When the reaction O-Sn(tBu)(NMe2)2* + H2O → O-Sn(tBu)(NMe2)(OH)* + HNMe2 (co-reactant's ligand exchange; following O-H* + Sn(tBu)(NMe2)3 → O-Sn(tBu)(NMe2)2* + HNMe2; the grafted Sn is bonded to one O and one OH of the surface) on hydroxylated β-Ga2O3(010), with 5.8 terminal OH and 5.8 bridging OH per nm² (1.37 nm² cell) is calculated with r2SCAN+rVV10, the TS distance between the Sn and O atoms that become bonded is 2.26 Å, the TS distance between the H and O atoms that become bonded is 1.19 Å, the TS distance between the H and N atoms that become bonded is 1.34 Å, the transition-state interatomic distance of the O–H bond broken in the reaction, smaller of two values is 1.16 Å, the TS bond length of the longer of the two O–H bonds that are cleaved is 1.21 Å and the TS bond length of the Sn–N bond that is cleaved is 2.15 Å.